Task: estimate the r2SCAN with spin–orbit coupling result for CsAcSeS (R3m, no. 160).
Answer: spin-orbit split-off energy 0.33 eV, VB spin splitting 0.00 meV and conduction-band spin splitting 0.00 meV

Q: What does r²SCAN give for Mo$_5$CrGa$_2$ (P-4m2, no. 115)?
A: The reflectivity at 450 nm is 57 %, the reflectivity at 550 nm is 60 %, the reflectivity at 633 nm is 62 % and the reflectivity at 650 nm is 62 %.